{"formula": "Co5NiSe8", "sg": "F-43m", "xc": "r2SCAN", "volume [Å³ per atom]": 16.8}